Task: estimate the RPBE result for Zn diffusion along the Σ17 (410)[001] symmetric tilt grain boundary in fcc Cu (remark: the same calculation in r2SCAN missed its lab check; may depend on the cell's width).
Answer: activation energy in the easiest direction minus the bulk value -1.04 eV and Qgb − Qv + E_seg (minimum over directions, E_seg < 0 for segregation) -1.22 eV